DFT results

When interstitial H in a stack of amorphous Ta2O5 between TiN(001) electrodes with 5.2 more O per nm² (3.3 Å inside the electrode from interface 1, 8.6×10¹³ per cm²) is calculated with r2SCAN (remark: one site in one model; only its sign was checked against measurements), the shift of the electron barrier (positive if the effective work function rises) is 0.01 eV.
When Al-substituted Hf site in an a-HfO2 layer stack contacted by TiN(001) electrodes (a-HfO2 site 3.2 Å from the terminal electrode plane of interface 1, coordination 1 N + 5 O, at 8.6×10¹³ per cm²) is calculated with r2SCAN (remark: one site in one model; the defect moves or rebonds away from this site; includes a wider rearrangement of the stack; only its sign was checked against measurements), the shift of the electron barrier (positive if the effective work function rises) is 0.22 eV.
We ran r2SCAN on interstitial O in a stack of amorphous Al2O3 between Ru(0001) electrodes (3.6 Å from the electrode's outer plane at interface 1, in the amorphous Al2O3, 10.5×10¹³ per cm²) (remark: one site in one model; the defect moves or rebonds away from this site; includes a wider rearrangement of the stack; only its sign was checked against measurements) and found that its shift of the electron barrier (positive if the effective work function rises) is -0.30 eV.